{"formula": "Hg1 Ni1 O2", "sg": "R-3m, no. 166", "xc": "DFT (PBEsol)", "electronic density of states near the Fermi level (within about 0.2 eV) [states/eV per atom]": 0.495, "mean Fermi velocity ⟨v_F⟩ [10⁵ m/s]": 3.076}
{"formula": "TaNbN", "sg": "P3m1", "case": "-1% uniaxial strain along [0001]", "xc": "DFT (PBEsol)", "electronic density of states near the Fermi level (within about 0.2 eV) [states/eV per atom]": 0.362, "mean Fermi velocity ⟨v_F⟩ [10⁵ m/s]": 6.558, "strain energy per atom [meV/atom]": 1.559, "σ_uniaxial (tensile > 0) [GPa]": -3.166}
{"formula": "Al1 Ga1 N1 Sb1", "sg": "Pmm2, no. 25", "xc": "WC", "electronic density of states near the Fermi level (within about 0.2 eV) [states/eV per atom]": 0.309, "mean Fermi velocity ⟨v_F⟩ [10⁵ m/s]": 7.624}
{"formula": "PtPd3CuAl3", "sg": "P4mm", "case": "-1.2% biaxial strain in the (100) plane", "xc": "DFT (r2SCAN)", "electronic density of states near the Fermi level (within about 0.2 eV) [states/eV per atom]": 0.317, "half-trace of the in-plane stress tensor (compression negative) [GPa]": -0.528}